| crystal | symmetry | system | method | result |
|---|---|---|---|---|
| WSi$_{3}$C$_{4}$ | Amm2 | -4.5% biaxial strain in the (001) plane, other dimensions held | r2SCAN | electronic DOS in a window of about ±0.2 eV centered on the Fermi energy 0.205 states/eV per atom; elastic strain energy 78.21 meV/atom; mean biaxial stress (tension positive) -27.57 GPa |
| CaZrCu2 | P4/mmm | - | MS0 | electronic DOS in a window of about ±0.2 eV centered on the Fermi energy 0.867 states/eV per atom |